formula  system  functional  remark  energy change on reaction, starting from the free gas and the gas-free glass (negative when favoured) [eV]
Al2SiO5 glass  reaction Si-O + HCl → Si-Cl + H-O of one molecule with one Si-O bond, single representative site, bond length 1.59 Å, bond angle 143° at the leaving O, nearest neighbors 4 O for the attacked Si and 1 Si and 1 Al for the leaving O  r2SCAN on r2SCAN+rVV10 geometries  the same calculation in r2SCAN+rVV10 missed its lab check on reaction energies; a learned potential made the glass; the search is unsure in glasses with a metal; the molecule splits at another bond first  1.73